DFT results

Cs3Ta(O2)4 [I-42m] by DFT (r2SCAN) => ρ 5.13 g/cc, formation energy with respect to competing phases 102 meV per atom, cohesion energy 4.30 eV/atom
HfTeSe [P3m1, trigonal] by HSE06 with spin-orbit coupling => calculated energy band gap 0.00 eV
Ru₆₃Ni [Fmm2, orthorhombic] by DFT (r2SCAN) => atomic volume 13.4 Å³ per atom
Pt₂TlS₃ [P3̄m1, trigonal], (0001) surface by r²SCAN+rVV10 => γ_surf 0.24 J/m²
Ca₅Sb₂Te₂ [C2/m, monoclinic], Vac_Ca×, in the calcium-rich limit by DFT (r2SCAN) => E_form 3.75 eV
Cu2HgSiSe4 [Pmn21] by DFT (r2SCAN) => atomic volume 22.5 Å³ per atom
rubidium arsenide [P6₃/mmc, hexagonal], (101̄0) surface by DFT (r2SCAN) => meta-GGA (r2SCAN) adsorption energy for *H -0.15 eV
Rh₅Fe₂Ge [Pbam, orthorhombic] by DFT (r2SCAN) => E_f -0.30 eV/atom
bixbyite In2O3 [Ia-3] by hybrid DFT (HSE06) => calculated energy band gap 2.64 eV [experiment: band gap 2.8 eV (indirect)]
SnLiTe₂ [R3̄m, rhombohedral] by r²SCAN+rVV10 => E_f -0.57 eV/atom
Th2CN [R-3m], (10-17) surface by DFT (r2SCAN) => WF 2.23 eV
SrSi7N10 [Pc] by G0W0@r²SCAN => bandgap calculated with G0W0 6.04 eV
Zr₃Si [P4₂/n, tetragonal], (130) surface by r²SCAN+rVV10 => WF 3.65 eV
Ru₈Al₇NiO₃₂ [P1̄, triclinic] by DFT (r2SCAN) => E_f -1.86 eV/atom
Pb₂K₂Te₃ [Pnma, orthorhombic], Vac_Te×, in the tellurium-rich limit by r²SCAN+rVV10 => E_form 1.99 eV
GeAsSe [Pnna, orthorhombic], Vac_Ge×, in the germanium-rich limit by r²SCAN+rVV10 => E_form 1.57 eV